Computed values

compound & symmetry & system & functional & remark & result & lab value \\
\hline
Er$_2$Co$_7$B$_3$ & P6/mmm, No. 191 & - & DFT-PBE & - & volume 11 Å³ per atom & - \\
14H-silicon carbide & - & +0.5% equibiaxial strain in (10-10) & DFT-PBE & - & ΔE vs. the undeformed cell 0.839 meV atom⁻¹; average in-plane stress (tensile positive) 2.626 GPa & - \\
KScTi$_2$O$_6$ & Fm-3m, No. 225 & - & DFT-PBE & - & lowest optical phonon frequency at Γ (imaginary shown as negative) -323.2 cm^-1 & - \\
ordered AlP$_{0.5}$As$_{0.5}$ & R3m, No. 160 & -2.4% equibiaxial strain in (0001) & DFT-PBEsol & - & volume 21 Å³ per atom & - \\
MgCu$_5$O$_6$ & Cm, No. 8 & - & MACE-MPA-0 (machine-learned potential) & without LO-TO splitting & highest-frequency Γ mode without LO–TO splitting 527 cm^-1 & - \\
Ruddlesden-Popper Sr2ZrO4 & I4/mmm & - & DFT-PBEsol & - & theoretical energy band gap 3.2 eV & - \\
ordered CdS$_{0.5}$Se$_{0.5}$ & P3m1, No. 156 & +3% equibiaxial strain in (11-20) & PBE+D3 & without LO-TO splitting & highest-frequency Γ mode without LO–TO splitting 248 cm^-1 & - \\
fluorite-type CoSi2 & Fm-3m & - & vdW-DF-cx & - & near-Fermi-level density of states (DOS, window half-width ≈ 0.2 eV) 0.347 states/eV per atom; avg. Fermi velocity v$_F$ 7.475 10⁵ m/s; G$_{VRH}$ 70.46 GPa; polycrystalline Young's modulus (Hill) 187.8 GPa; second-order elastic constant C$_{11}$ 255.3 GPa; second-order elastic constant C$_{12}$ 153.7 GPa & Young's modulus 160 GPa, C11 225 GPa (single crystal, 298 K, ultrasonic), C12 138 GPa (single crystal, 298 K, ultrasonic) \\
hexagonal tungsten carbide & P-6m2, No. 187 & -2% equibiaxial strain in (0001) & PET-OMat-S (machine-learned potential) & - & ΔE vs. the undeformed cell 22.91 meV atom⁻¹; average in-plane stress (tensile positive) -18.00 GPa & - \\
MnVP2 & P-3m1 & - & PET-OMat-S (machine-learned potential) & - & lowest optical phonon frequency at Γ (imaginary shown as negative) 224.6 cm^-1 & - \\
Zr2CP & P4/mmm & - & DFT (LDA) & - & θ$_D$ from the mean sound velocity 602.8 K & - \\
NbMoRu$_3$Co$_3$ & Pm, No. 6 & - & DFT (LDA) & doubtful: it includes the strain energy of another functional's geometry & formation energy per atom -0.1 eV atom⁻¹ & - \\
SrCaRu$_2$O$_6$ & Amm2, No. 38 & - & MACE-MPA-0 (machine-learned potential) & without LO-TO splitting & highest-frequency Γ mode without LO–TO splitting 551 cm^-1 & - \\
LiMnSb2 & P4/nmm & on the lattice of MgMnSb2 & AM05 & - & net magnetization 0.0 μB per atom & - \\
Fe7Co4Pd3 & P4/mmm & on the lattice of Fe7Co4Ni3 & DFT-PBE & - & net magnetization 1.9 μB per atom & - \\
Ba2TiPbO6 & Fm-3m & - & revPBE & - & theoretical smallest direct gap 0.861 eV & - \\
BaCrOF$_4$ & Fdd2, No. 43 & - & PBE+U & - & lattice parameter a 7.987 angstrom; cell length b 27.70 angstrom; unit-cell edge length c 7.513 angstrom & - \\
KNaFeF$_4$ & I4mm, No. 107 & external pressure of 12 GPa & DFT-r2SCAN & - & volume 13 Å³ per atom & - \\
ZrSn2HfO8 & I-4 & on the lattice of ZrSn2GeO8 & DFT-PBE & - & mean nearest-neighbour (NN) spacing 2.011 angstrom; mean distance between the hafnium site and the 4 closest atoms 2.104 angstrom & - \\
stannite-type CuZn$_2$GaS$_4$ & - & +1.5% strain along the [001] axis, no transverse cell relaxation & DFT (LDA) & - & theoretical energy band gap 1.2 eV & - \\
Zn$_2$GeSiN$_4$ & Pc, No. 7 & - & revPBE+D3(BJ) & - & directional harmonic mean hole mass ⟨1/m$_h$*⟩⁻¹ 1.078 m_e & - \\
BaPbZr$_2$O$_6$ & Cm, No. 8 & -0.75% equibiaxial strain in (100) & mBJ & - & conduction-band effective mass 0.73 m_e & - \\
MgCdSe2 & P3m1 & on the lattice of MgCdS2 & PBE0@PBE & - & theoretical energy band gap 3.4 eV & - \\
InGa$_3$Al$_2$N$_6$ & P-4m2, No. 115 & +3% equibiaxial strain in (001) & MACE-MPA-0 (machine-learned potential) & - & ΔE vs. the undeformed cell 13.37 meV atom⁻¹; average in-plane stress (tensile positive) 5.805 GPa & - \\